First-principles data

An O atom (bonded to 1 In and 2 Ga; 2.28 Å from the defect) at an O vacancy (charge 0; the missing O was bonded to 2 In, 1 Ga and 1 Zn; nearest metals Ga at 1.5 Å, Zn at 1.8 Å, In at 2.0 Å, In at 2.5 Å and Zn at 3.3 Å) in amorphous InGaZnO4 (cooled at 3 K/ps) was studied in r²SCAN (remark: not checked against measurements; a learned potential made the glass; with the core hole its sign may differ), where its initial-state O 1s core-level shift (CLS) from the mean O binding energy in the defect-free film equals -0.18 eV and its O 1s BE shift (initial state only, same atom, defective minus pristine) equals -0.01 eV.